Computed values

* TiCl4 (space group P2/c): r2SCAN calculated energy band gap 2.80 eV